Computed values

crystal & space group & system & method & remark & result & measured \\
\hline
hexagonal In3La3Rh2 & P-62m, hexagonal & (10-10) slab, film thickness 13.2 Å & vdW-DF-cx & - & work function Φ 2.08 eV & - \\
monoclinic ordered Sn0.125Ge0.75Si0.125 & Cm, monoclinic & neutral Ge vacancy (VGe) (site 10 of 12), 48-atom supercell, referenced to the pure elements & LDA & doubtful: it includes the strain energy of another functional's geometry & defect formation energy 1.45 eV & - \\
cubic ordered Mg0.5Zn0.5Ag & Fm-3m, cubic & Li at the Mg position (LiMg), 1 out of 8 & HSE06 & doubtful & substitution energy -0.04 eV & - \\
orthorhombic As2In3P & Imm2, orthorhombic & - & r2SCAN & - & cell volume per atom 27.5 Å^3/atom & - \\
tetragonal ordered Ga0.8Al0.2Sb & I-4, tetragonal & (100) slab, film thickness 19.4 Å & HSE06 & - & theoretical band gap 1.19 eV & Ga0.8Al0.2Sb (alloy, F-43m): band gap = 0.94 eV (300 K, cast ingot, p-type 8.6e17 to 2.8e18 cm-3, optical) \\
tetragonal Al2NiTi & P4/mmm, tetragonal & (110) slab, film thickness 4.0 Å & PBEsol+DMFT & - & largest long-lived d-shell local moment in the paramagnetic state 0.626 μB; maximum equal-time d-shell moment 1.734 μB; quasiparticle mass renormalization 1.672 & - \\
tetragonal MoPt5V4 & P4/mmm, tetragonal & - & r2SCAN+SOC & - & density of states within about 0.4 eV of the Fermi energy 0.744 states/eV per atom & - \\
Al2Se3 & P3m1 & neutral Se vacancy (site 2 of 3), 45-atom cell & PBEsol+D3 & - & theoretical largest gap near E_F 0.831 eV; theoretical HOMO-LUMO gap 0.831 eV & undoped Al2Se3 (α): band gap = 3.1 eV \\
Li4Sr3Si2N6 & C2/m & neutral Si vacancy, 45-atom cell, from the pure elements & PET-OMat-S (machine-learned potential) & - & defect formation energy 9.05 eV & - \\
orthorhombic FFr2H3Ni & Fmm2, orthorhombic & - & PBEsol & - & enthalpy of mixing ΔH_mix from the I4/mmm end members Fr2NiH4 and Fr2NiF4 -20.44 meV/atom & - \\
triclinic Pb6S3Se4Sn & P1, triclinic & neutral antisite S on the Pb sublattice (SPb) (site 1 of 6), 28-atom supercell & PBEsol & - & mean radial shift ⟨Δr⟩ of the defect's first neighbours (negative if inward) 0.174 angstrom; largest host-atom relaxation distance 0.639 angstrom & - \\
NaCuHf2Se5 & P21/m & Mg substituting for Cu, 1 in 4 & optB88-vdW & doubtful: it includes the strain energy of another functional's geometry & substitution energy -0.48 eV & - \\
FrLi2As & Pmmn & (010) surface, 7.0 Å film & HSE06 & - & EA 1.86 eV & - \\
hexagonal AgCa2Mg3 & P6_3/mmc, hexagonal & - & r2SCAN+SOC & - & density of states within about 0.4 eV of the Fermi energy 0.584 states/eV per atom & - \\
LiSr3TaO6 & R-3c & Mg substituting for Li, 1 in 4 & HSE06 & doubtful & net spin magnetization integrated over the cell 0.250 μB; largest on-site spin moment 0.028 μB & - \\
trigonal Bi2CsLi3Na2 & P3m1, trigonal & - & LDA & doubtful: it includes the strain energy of another functional's geometry & enthalpy of mixing ΔH_mix from the P3m1 end members CsNa5Bi2 and CsLi5Bi2 33.13 meV/atom & - \\